According to r²SCAN, TbOBr [R$\bar{3}$m] has a DOS effective mass of electrons m$_{de}$ of 2.83 m_e, a hole DOS mass of 3.02 m_e, a minimum energy separation to the next conduction band for states near the CBM of 0.65 eV, an effective electron mass m$_n$* in the direction of lowest mass of 0.59 m_e, a splitting between the spin-up and spin-down conduction band minima of 0.00 eV and a CB to CB+1 separation ΔE at the CBM k-point of 0.69 eV.